Simulation summary

| Crystal | Space group | System | Theory | Remark | Result |
|---|---|---|---|---|---|
| Mg₂Cd₃S₄Se | Imm2 | - | HLE16 | doubtful | hole effective mass m_h* harmonically averaged over directions 1.201 m0 |
| Y₄CuIn | P2₁/m | - | PET-MAD-S 1.6 (machine-learned potential) | - | E_f -0.30 eV atom⁻¹ |
| RhAl₂(10-10) surface | P-62m | 18.4 Å film | optB88-vdW | - | work function φ 4.80 eV |
| TiNb3C2N2 | I4/mmm | (100) surface, 8.8 Å film | GGA-PBEsol | - | specific surface energy 1.65 J m-2 |
| InGa₃Al₄SbAs₇ | P1 | - | HSE | - | E_f -0.48 eV atom⁻¹ |
| MgCd₅Te₆ | P2 | - | GW (G0W0 from HSE06) | - | calculated largest energy gap near the Fermi level 1.927 eV; calculated highest occupied to lowest unoccupied eigenvalue gap 1.927 eV |
| SrAu₂SiSe₄(010) surface | I222 | 19.3 Å film | HISS | - | calculated bandgap 2.32 eV |
| HgZn₄SeTe₄ | R3m | Hg-site Al (Al_Hg), 1 in 4 | r²SCAN | - | energy of substitution -0.06 eV |
| VNi₁₄Ga | P4/mmm | neutral H in an interstitial position (Hᵢ), 32-atom cell, from the pure elements | N12 | doubtful: it includes the strain energy of another functional's geometry | energy of formation -0.22 eV |
| Sr2CaAu | Cmcm | Na substituting for Ca, 1 in 6 | LAK | doubtful: it includes the strain energy of another functional's geometry | energy of substitution 0.31 eV |
| LiCNS | Pnma | neutral C-on-S antisite defect (C_S), 32-atom cell | evGW0@r2SCAN | doubtful | calculated largest energy gap near the Fermi level 4.166 eV |
| Ra2ZnTeO6 | Fm-3m | Ga substituting for Zn, 1 in 4 | HSE | - | calculated largest energy gap near the Fermi level 1.497 eV; calculated highest occupied to lowest unoccupied eigenvalue gap 0.000 eV |
| SnGeTe2 | Cm | (010) surface, 10.7 Å film | GGA-PBEsol | - | mean NN distance 2.810 Å; slab thickness d between the centres of the outermost atoms 8.753 Å; minimum atomic pair distance r_min 2.639 Å |
| Li₂BrI | I-42d | - | SevenNet-l3i5 (machine-learned potential) | - | G_H 5.62 GPa; E_Hill 15.01 GPa; single-crystal elastic constant C11 19.00 GPa; single-crystal elastic constant C12 12.99 GPa; single-crystal elastic constant C13 12.98 GPa; single-crystal elastic constant C33 20.12 GPa |
| TaVMoC2 | R3m | - | optB88-vdW | - | density of states within about 0.2 eV of the Fermi energy 0.648 states/eV per atom |
| WRh4Pt4 | I4/mmm | (100) surface, 8.2 Å film | r²SCAN | - | density of states within about 0.2 eV of the Fermi energy 1.482 states/eV per atom |
| BiSb₇P₆Se₂ | Cm | - | GGA-PBEsol | - | density of states within about 0.4 eV of the Fermi energy 0.357 states/eV per atom; alloy formation enthalpy from the Pm parent compounds Bi₄P₃Se and Sb₄P₃Se 1.172 meV/atom |
| manganese hexafluorotitanate | Fm-3m | neutral vacant Mn site (Va_Mn), 32-atom cell | GGA-PBEsol | - | net spin magnetic moment per cell 13 μ_B; largest local spin magnetic moment μ_spin 3.704 μ_B |
| InAl₃P₃As | R3m | neutral In-on-P antisite defect (In_P) (next to 1 Al and 3 In), 32-atom cell, from the pure elements | MACE-MPA-0 (machine-learned potential) | - | energy of formation 2.58 eV |
| K₂TlCl₃(001) surface | Immm | 20.0 Å film | r²SCAN | - | specific surface energy 0.29 J m-2 |
| Rh₃In(100) surface | I4/mmm | 3.9 Å film | r²SCAN | - | specific surface energy 1.85 J m-2 |
| Lu₈O₈H₃F₅ | R3m | - | GGA-PBEsol | - | bulk elastic modulus 143 GPa |
| V₃Ni₂(001) surface | I4/mmm | 9.5 Å film | SCAN+rVV10 | doubtful: it includes the strain energy of another functional's geometry | specific surface energy 3.52 J m-2 |
| NbW₂MoTe₈ | P3m1 | neutral Mo-on-W antisite defect (Mo_W) (site 1 of 2), 36-atom cell, from the pure elements | OFR2 | doubtful: it includes the strain energy of another functional's geometry | energy of formation -0.63 eV |